DFT results

* Ge4Zn2O4Br3Cl (P1), at 4 GPa: r2SCAN+rVV10 calculated smallest direct gap 2.499 eV
* Ba2SrWO6 (C2/m), +0.75% biaxial strain in the (010) plane: PET-OMAD-S (machine-learned potential) energy relative to the unstrained cell 1.041 meV/atom, mean in-plane stress, positive in tension 1.385 GPa